## tricalcium diarsenide (space group P-3m1, trigonal)
r2SCAN+rVV10 results
calculated band gap E$_g$: 1.5 eV

## K$_2$MnIrO$_6$ (space group R3, rhombohedral)
r2SCAN results
density: 5.01 g/cm3
cohesive energy per atom: 4.41 eV atom⁻¹

## Li$_4$PdO$_4$ (space group Pc, monoclinic)
r2SCAN results
ΔH$_f$: -1.6 eV atom⁻¹

## BaBiCuS$_3$ (space group P4/nmm, tetragonal)
r2SCAN results
volume per atom: 24 Å3/atom

## chalcopyrite MgSiN2 (space group I-42d)
r2SCAN results
ε$_{elec}$ from r2SCAN: 4.16

## CsFeO2 (space group Ima2), transition: Néel
r2SCAN linear response, mean field results
mean-field T_N from linear-response exchange constants: 1638 K

## Rb$_2$PdS$_3$ (space group P2$_1$/m, monoclinic)
optB86b-vdW results
ΔH$_f$: -0.9 eV atom⁻¹

## BaMn$_2$(PO$_4$)$_2$ (space group P-3, trigonal)
r2SCAN results
calculated band gap E$_g$: 3.4 eV